{"compound": "the gas-phase protolysis Ga(CH3)3 + N2H4 → Ga(NH2NH)(CH3)2 + CH4", "method": "transition-state theory with Eckart tunneling on ωB97M-V//ωB97X-D3(BJ)", "remark": "this method missed its lab check on rates", "log10 of the rate constant in cm³ molecule⁻¹ s⁻¹ (100 °C, high-pressure limit)": -22.7, "log10 of the rate constant in cm³ molecule⁻¹ s⁻¹ (200 °C, high-pressure limit)": -20.9, "log10 of the rate constant in cm³ molecule⁻¹ s⁻¹ (300 °C, high-pressure limit)": -19.7, "log10 of the rate constant in cm³ molecule⁻¹ s⁻¹ (400 °C, high-pressure limit)": -18.7}
{"compound": "Si(111):H (1 H per top Si)", "system": "etch step (*Si)3Si(NH2) + H2O(g) → (*Si)2Si(NH2)(OH) + *SiH (H2O breaking the Si-Si back bond), 1.15 nm² cell", "method": "transition-state theory on r2SCAN+rVV10", "remark": "this method missed its lab check on barriers", "log10 of the rate of crossing the barrier in s⁻¹ (from the gas at 1 Torr, per free site, 25 °C)": -25.4, "log10 of the rate of crossing the barrier in s⁻¹ (from the gas at 1 Torr, per free site, 250 °C)": -13.8, "log10 of the rate of crossing the barrier in s⁻¹ (from the gas at 1 Torr, per free site, 600 °C)": -7.5, "log10 of the rate constant of crossing the barrier in s⁻¹ (from the adsorbed state, 25 °C)": -20.0, "log10 of the rate constant of crossing the barrier in s⁻¹ (from the adsorbed state, 250 °C)": -6.9}
{"compound": "an O vacancy in amorphous In-Ga-Zn oxide (In:Ga:Zn = 1:2:1)", "system": "171-atom sample no. 3, Fermi level at the conduction band minimum, against ½O2", "method": "r²SCAN", "remark": "a learned potential made the glass; not checked against measurements; corrected for the glass's own relaxation", "formation energy at the most stable site (charge +2) [eV]": 2.34}
{"compound": "theta-CuAl2", "space_group": "I4/mcm", "system": "r2SCAN structure", "method": "LAK", "ballistic conductance per area (across the (001) plane) [×10¹⁵ S/m²]": 1.07, "ballistic conductance per area (across the (100) plane) [×10¹⁵ S/m²]": 0.914, "ballistic conductance per area (across the (110) plane) [×10¹⁵ S/m²]": 0.880, "ballistic conductance per area (across the (101) plane) [×10¹⁵ S/m²]": 0.956, "ballistic conductance per area (across the (111) plane) [×10¹⁵ S/m²]": 0.950}